## Ta2GaC MAX phase in #194, biaxially strained by -1.2% in the (0001) plane
HSE06 results
density of states N(E) averaged over approximately EF ± 0.2 eV: 0.293 states/eV per atom
total energy per atom referenced to zero strain: 4.601 meV per atom
average in-plane normal stress (+ tensile, − compressive): -4.486 GPa

## La2NiZn in #38, under 3 GPa
HSE06 results
density of states N(E) averaged over approximately EF ± 0.2 eV: 0.729 states/eV per atom
Fermi-surface average of vF: 2.600 10⁵ m/s